free-standing rock-salt (Fm-3m) GaN(100) slab with 8 cation layers, 2×2 surface unit cell, area 36 Å², H2O adsorbed on both sides, 2 on each | PBEsol on r²SCAN+rVV10 geometries (remark: not checked against measurements; it may have no barrier to the lower form; only metastable) | excess energy over bulk wurtzite (space group P63mc) and isolated H2O at 0 K: 698.1 meV per cation